Calculated properties

copper(II) selenide (CuSe) [Fm-3m] / TPSS / N(E) within ~0.2 eV of E_F: 0.509 states/eV per atom / average v_F: 8.346 10⁵ m/s
In2AlAs2Sb [P3m1] / PBEsol / incompressibility: 54 GPa
CoPt [Pm-3m] / PBE / net magnetic moment μ: 1.13 μB/atom [lab value: CoPt (tetragonal, P4/mmm): saturation moment per atom = 1.18 μB (low temperature)]
L11 NiCu [R-3m] / PBEsol / average v_F: 3.490 10⁵ m/s
ZrTiSn2S8, two-dimensional (2D) nanosheet / HSE06 / calculated minimum direct band gap: 0.982 eV
InGaY2N4 [Pm] / MACE-MPA-0 (machine-learned potential) (remark: without LO-TO splitting) / highest optical phonon frequency at Γ: 582 cm^-1
K2NiF4-type Sr2ZrO4, -1.6% uniaxial strain parallel to [001] / WC / harmonic average of the effective mass of holes over crystal directions: 1.450 m₀ / strain-induced change in total energy: 2.675 meV per atom / longitudinal stress in uniaxial tension (+) or compression (−): -3.477 GPa
RuCuGa4 [Pmmm], biaxially strained by +1.5% in the (001) plane, cell otherwise fixed / MACE-MPA-0 (machine-learned potential) / strain-induced change in total energy: 4.063 meV per atom / mean biaxial stress (tension positive): 2.628 GPa
Ge5Si9 [R3m], -0.75% uniaxial strain parallel to [0001] / LDA / atomic volume: 20.6 A^3/atom
AlN [Fm-3m], at 3 GPa / PBE / low-frequency dielectric constant: 18.9 [lab value: AlN (wurtzite, P63mc) at ambient pressure: static permittivity = 8.8]
cubic rubidium selenide / PBEsol / melting point: 911.2 K [lab value: melting point = 733 °C, or 1006 K (antifluorite)]
SiPb [I-4m2], using the SiSn cell parameters / PBEsol / mean nearest-neighbor separation: 2.753 Å / mean Pb-site bond distance (CN = 6): 2.832 Å
Sn4S5Se3 [Pm], Pm atomic arrangement with 33% mixed pairs / HSEsol (remark: doubtful: it includes the strain energy of another functional's geometry) / total energy minus that of the Pm configuration in which 50% of pairs are unlike: 3.749 meV per atom
fcc indium / PBE / incompressibility: 35 GPa [lab value: In (I4/mmm): bulk modulus = 41.1 GPa (300 K)]
GeSi11 [P3m1], on the lattice of SnSi11 / HSE06 / calculated electronic band gap: 1.18 eV
Au5Cu3Sn8 [P-3m1] / r2SCAN / N(E) within ~0.4 eV of E_F: 0.329 states/eV per atom
zirconium diselenide (ZrSe2) [P-3m1] / vdW-DF2 / lowest q = 0 optical phonon frequency ν_opt (minus sign if imaginary): 63.04 cm^-1
LiAlZr2O6 [Pmm2] / GW (G0W0@PBE) / calculated minimum direct band gap: 3.980 eV
VNbC2 [P-6m2], -3% (0001) biaxial strain / r2SCAN (remark: without LO-TO splitting) / highest optical phonon frequency at Γ: 718 cm^-1
PtMgO2 [R-3m] / SevenNet-l3i5 (machine-learned potential) / atomic volume: 11.8 A^3/atom
Co4GePt [P-6m2] / MACE-MPA-0 (machine-learned potential) (remark: without LO-TO splitting) / highest optical phonon frequency at Γ: 259 cm^-1
CdGeSi2O7 [C2] / PBE0 / calculated electronic band gap: 5.39 eV
chalcopyrite copper aluminum ditelluride, +1.2% uniaxial strain parallel to [110] / PBEsol / atomic volume: 27.3 A^3/atom
AgCoNbO4 [P4322] / PBE+U / largest local spin magnetic moment μ_spin: 2.700 μB
Ba2SrSi6N2O12 [P3], pressurized to 3 GPa / r2SCAN / atomic volume: 13.0 A^3/atom
HfSSe, two-dimensional (2D) nanosheet / r2SCAN / electron affinity (EA): 4.96 eV
AuInSbCl [R3m], pressurized to 1.5 GPa / LAK / calculated electronic band gap: 0.00 eV
Ag3Cu3Sn2 [Pmm2], -0.75% biaxial strain in the (100) plane / PBE / N(E) within ~0.2 eV of E_F: 0.274 states/eV per atom / mean biaxial stress (tension positive): -0.740 GPa
WAs [I41md] / LDA / N(E) within ~0.2 eV of E_F: 0.628 states/eV per atom / average v_F: 4.128 10⁵ m/s
CaMgTe4 [P21/c] / PBE0@PBE / calculated electronic band gap: 2.77 eV
zinc-blende GaN [F-43m], at 4.5 GPa / LDA / low-frequency dielectric constant: 9.8 [lab value: GaN (zincblende, F-43m) at ambient pressure: static permittivity = 9.4 (300 K)]
In4P2AsSb [P-4m2] / HSE06 / calculated minimum direct band gap: 0.420 eV